Calculated properties

At the binary-encounter-Bethe (BEB) theory on G0W0 levels//ωB97X-D3(BJ) level, gaseous MoO2Cl(NMe2) (name: chloro(dimethylamido)dioxomolybdenum) (remark: not checked against measurements) shows a total electron-impact ionization cross section at 70 eV of 18.6 Å², a total electron-impact ionization cross section at 100 eV of 18.5 Å², a total electron-impact ionization cross section at 200 eV of 15.1 Å², a total electron-impact ionization cross section at 500 eV of 9.10 Å² and a total electron-impact ionization cross section at 1000 eV of 5.57 Å².
According to binary-encounter-Bethe (BEB) theory on Hartree-Fock orbitals with an ωB97M-V threshold, gaseous Te(tBu)Cl (name: (tert-butyl)chlorotellurium) (remark: not checked against measurements) has a total electron-impact ionization cross section at 70 eV of 18.6 Å², a total electron-impact ionization cross section at 100 eV of 17.7 Å², a total electron-impact ionization cross section at 200 eV of 13.6 Å², a total electron-impact ionization cross section at 500 eV of 7.77 Å² and a total electron-impact ionization cross section at 1000 eV of 4.66 Å².
According to binary-encounter-Bethe (BEB) theory on G0W0 levels//ωB97X-D3(BJ), gaseous Zn(OiPr) (name: isopropoxozinc) (remark: not checked against measurements) has a total electron-impact ionization cross section at 70 eV of 13.6 Å², a total electron-impact ionization cross section at 100 eV of 13.6 Å², a total electron-impact ionization cross section at 200 eV of 11.4 Å², a total electron-impact ionization cross section at 500 eV of 7.14 Å² and a total electron-impact ionization cross section at 1000 eV of 4.49 Å².
According to binary-encounter-Bethe (BEB) theory on G0W0 levels//ωB97X-D3(BJ), gaseous BCl(NMe2)2 (name: chlorobis(dimethylamino)borane) (remark: not checked against measurements) has a total electron-impact ionization cross section at 70 eV of 22.3 Å², a total electron-impact ionization cross section at 100 eV of 21.6 Å², a total electron-impact ionization cross section at 200 eV of 17.0 Å², a total electron-impact ionization cross section at 500 eV of 9.90 Å² and a total electron-impact ionization cross section at 1000 eV of 5.98 Å².
At the binary-encounter-Bethe (BEB) theory on G0W0 levels//ωB97X-D3(BJ) level, gaseous Cu(O2CH) (name: (formato)copper) (remark: not checked against measurements) shows a total electron-impact ionization cross section at 70 eV of 8.76 Å², a total electron-impact ionization cross section at 100 eV of 9.21 Å², a total electron-impact ionization cross section at 200 eV of 8.51 Å², a total electron-impact ionization cross section at 500 eV of 5.85 Å² and a total electron-impact ionization cross section at 1000 eV of 3.82 Å².
According to binary-encounter-Bethe (BEB) theory on G0W0 levels//ωB97X-D3(BJ), gaseous InMe3(CO) (name: carbonyltrimethylindium) (remark: not checked against measurements) has a total electron-impact ionization cross section at 70 eV of 17.6 Å², a total electron-impact ionization cross section at 100 eV of 17.2 Å², a total electron-impact ionization cross section at 200 eV of 13.9 Å², a total electron-impact ionization cross section at 500 eV of 8.33 Å² and a total electron-impact ionization cross section at 1000 eV of 5.11 Å².
At the binary-encounter-Bethe (BEB) theory on G0W0 levels//ωB97X-D3(BJ) level, gaseous Zr(OMe)4(OMe2) (name: (dimethyl ether)tetramethoxozirconium) (remark: not checked against measurements) shows a total electron-impact ionization cross section at 70 eV of 33.0 Å², a total electron-impact ionization cross section at 100 eV of 32.8 Å², a total electron-impact ionization cross section at 200 eV of 26.7 Å², a total electron-impact ionization cross section at 500 eV of 16.1 Å² and a total electron-impact ionization cross section at 1000 eV of 9.81 Å².
According to binary-encounter-Bethe (BEB) theory on G0W0 levels//ωB97X-D3(BJ), gaseous B(OMe)2 (name: dimethoxoboron) (remark: not checked against measurements) has a total electron-impact ionization cross section at 70 eV of 11.1 Å², a total electron-impact ionization cross section at 100 eV of 11.1 Å², a total electron-impact ionization cross section at 200 eV of 9.06 Å², a total electron-impact ionization cross section at 500 eV of 5.46 Å² and a total electron-impact ionization cross section at 1000 eV of 3.34 Å².
At the binary-encounter-Bethe (BEB) theory on G0W0 levels//ωB97X-D3(BJ) level, gaseous ScCl2(NEt2) (name: dichloro(diethylamido)scandium) (remark: not checked against measurements) shows a total electron-impact ionization cross section at 70 eV of 24.5 Å², a total electron-impact ionization cross section at 100 eV of 23.7 Å², a total electron-impact ionization cross section at 200 eV of 18.6 Å², a total electron-impact ionization cross section at 500 eV of 10.8 Å² and a total electron-impact ionization cross section at 1000 eV of 6.52 Å².
At the binary-encounter-Bethe (BEB) theory on G0W0 levels//ωB97X-D3(BJ) level, gaseous IrH(CO)3 (name: tricarbonylhydridoiridium) (remark: not checked against measurements) shows a total electron-impact ionization cross section at 70 eV of 15.9 Å², a total electron-impact ionization cross section at 100 eV of 15.8 Å², a total electron-impact ionization cross section at 200 eV of 13.2 Å², a total electron-impact ionization cross section at 500 eV of 8.05 Å² and a total electron-impact ionization cross section at 1000 eV of 4.96 Å².
At the binary-encounter-Bethe (BEB) theory on G0W0 levels//ωB97X-D3(BJ) level, gaseous WOF (name: fluorooxotungsten) (remark: not checked against measurements) shows a total electron-impact ionization cross section at 70 eV of 7.74 Å², a total electron-impact ionization cross section at 100 eV of 7.80 Å², a total electron-impact ionization cross section at 200 eV of 6.61 Å², a total electron-impact ionization cross section at 500 eV of 4.11 Å² and a total electron-impact ionization cross section at 1000 eV of 2.56 Å².
At the binary-encounter-Bethe (BEB) theory on G0W0 levels//ωB97X-D3(BJ) level, gaseous SiH(NsBu2) (name: (di-sec-butylamido)hydridosilicon) (remark: not checked against measurements) shows a total electron-impact ionization cross section at 70 eV of 29.8 Å², a total electron-impact ionization cross section at 100 eV of 28.6 Å², a total electron-impact ionization cross section at 200 eV of 22.3 Å², a total electron-impact ionization cross section at 500 eV of 12.9 Å² and a total electron-impact ionization cross section at 1000 eV of 7.74 Å².
At the binary-encounter-Bethe (BEB) theory on Hartree-Fock orbitals with an ωB97M-V threshold level, gaseous BMe3(NHMe2) (name: (dimethylamine)trimethylboron) (remark: not checked against measurements) shows a total electron-impact ionization cross section at 70 eV of 19.4 Å², a total electron-impact ionization cross section at 100 eV of 18.9 Å², a total electron-impact ionization cross section at 200 eV of 14.9 Å², a total electron-impact ionization cross section at 500 eV of 8.65 Å² and a total electron-impact ionization cross section at 1000 eV of 5.23 Å².
At the binary-encounter-Bethe (BEB) theory on G0W0 levels//ωB97X-D3(BJ) level, gaseous SnH2Me (name: dihydrido(methyl)tin) (remark: not checked against measurements) shows a total electron-impact ionization cross section at 70 eV of 8.62 Å², a total electron-impact ionization cross section at 100 eV of 7.95 Å², a total electron-impact ionization cross section at 200 eV of 5.84 Å², a total electron-impact ionization cross section at 500 eV of 3.24 Å² and a total electron-impact ionization cross section at 1000 eV of 1.91 Å².
At the binary-encounter-Bethe (BEB) theory on G0W0 levels//ωB97X-D3(BJ) level, gaseous Pt(O2CH)2 (name: bis(formato)platinum) (remark: not checked against measurements) shows a total electron-impact ionization cross section at 70 eV of 16.5 Å², a total electron-impact ionization cross section at 100 eV of 16.7 Å², a total electron-impact ionization cross section at 200 eV of 14.1 Å², a total electron-impact ionization cross section at 500 eV of 8.77 Å² and a total electron-impact ionization cross section at 1000 eV of 5.44 Å².
At the binary-encounter-Bethe (BEB) theory on G0W0 levels//ωB97X-D3(BJ) level, gaseous HfCl3(StBu) (name: (tert-butanethiolato)trichlorohafnium) (remark: not checked against measurements) shows a total electron-impact ionization cross section at 70 eV of 29.5 Å², a total electron-impact ionization cross section at 100 eV of 28.3 Å², a total electron-impact ionization cross section at 200 eV of 21.9 Å², a total electron-impact ionization cross section at 500 eV of 12.5 Å² and a total electron-impact ionization cross section at 1000 eV of 7.53 Å².
According to binary-encounter-Bethe (BEB) theory on G0W0 levels//ωB97X-D3(BJ), gaseous SFBr (name: bromofluorosulfur) (remark: not checked against measurements) has a total electron-impact ionization cross section at 70 eV of 8.48 Å², a total electron-impact ionization cross section at 100 eV of 8.24 Å², a total electron-impact ionization cross section at 200 eV of 6.55 Å², a total electron-impact ionization cross section at 500 eV of 3.86 Å² and a total electron-impact ionization cross section at 1000 eV of 2.34 Å².
At the binary-encounter-Bethe (BEB) theory on G0W0 levels//ωB97X-D3(BJ) level, gaseous BMe2(NMe2) (name: (dimethylamino)dimethylborane) (remark: not checked against measurements) shows a total electron-impact ionization cross section at 70 eV of 17.0 Å², a total electron-impact ionization cross section at 100 eV of 16.4 Å², a total electron-impact ionization cross section at 200 eV of 12.9 Å², a total electron-impact ionization cross section at 500 eV of 7.51 Å² and a total electron-impact ionization cross section at 1000 eV of 4.54 Å².
At the binary-encounter-Bethe (BEB) theory on G0W0 levels//ωB97X-D3(BJ) level, gaseous InHMe2 (name: hydridodimethylindium) (remark: not checked against measurements) shows a total electron-impact ionization cross section at 70 eV of 11.6 Å², a total electron-impact ionization cross section at 100 eV of 11.3 Å², a total electron-impact ionization cross section at 200 eV of 9.01 Å², a total electron-impact ionization cross section at 500 eV of 5.40 Å² and a total electron-impact ionization cross section at 1000 eV of 3.31 Å².
According to binary-encounter-Bethe (BEB) theory on G0W0 levels//ωB97X-D3(BJ), gaseous SeMe(vinyl) (name: methyl(vinyl)selenium) (remark: not checked against measurements) has a total electron-impact ionization cross section at 70 eV of 13.0 Å², a total electron-impact ionization cross section at 100 eV of 12.3 Å², a total electron-impact ionization cross section at 200 eV of 9.41 Å², a total electron-impact ionization cross section at 500 eV of 5.35 Å² and a total electron-impact ionization cross section at 1000 eV of 3.20 Å².
At the binary-encounter-Bethe (BEB) theory on G0W0 levels//ωB97X-D3(BJ) level, gaseous GeCl3(acac) (name: (acetylacetonato)trichlorogermane) (remark: not checked against measurements) shows a total electron-impact ionization cross section at 70 eV of 28.3 Å², a total electron-impact ionization cross section at 100 eV of 27.6 Å², a total electron-impact ionization cross section at 200 eV of 21.8 Å², a total electron-impact ionization cross section at 500 eV of 12.8 Å² and a total electron-impact ionization cross section at 1000 eV of 7.73 Å².
According to binary-encounter-Bethe (BEB) theory on G0W0 levels//ωB97X-D3(BJ), gaseous SnMe(OH) (name: hydroxo(methyl)tin) (remark: not checked against measurements) has a total electron-impact ionization cross section at 70 eV of 9.77 Å², a total electron-impact ionization cross section at 100 eV of 9.33 Å², a total electron-impact ionization cross section at 200 eV of 7.22 Å², a total electron-impact ionization cross section at 500 eV of 4.17 Å² and a total electron-impact ionization cross section at 1000 eV of 2.51 Å².
According to binary-encounter-Bethe (BEB) theory on G0W0 levels//ωB97X-D3(BJ), gaseous CuCp(CO) (name: carbonyl(cyclopentadienyl)copper) (remark: not checked against measurements) has a total electron-impact ionization cross section at 70 eV of 18.0 Å², a total electron-impact ionization cross section at 100 eV of 18.1 Å², a total electron-impact ionization cross section at 200 eV of 15.4 Å², a total electron-impact ionization cross section at 500 eV of 9.74 Å² and a total electron-impact ionization cross section at 1000 eV of 6.14 Å².
According to binary-encounter-Bethe (BEB) theory on G0W0 levels//ωB97X-D3(BJ), gaseous CH2Cl (name: chloromethyl radical) (remark: not checked against measurements) has a total electron-impact ionization cross section at 70 eV of 6.29 Å², a total electron-impact ionization cross section at 100 eV of 6.04 Å², a total electron-impact ionization cross section at 200 eV of 4.68 Å², a total electron-impact ionization cross section at 500 eV of 2.69 Å² and a total electron-impact ionization cross section at 1000 eV of 1.62 Å².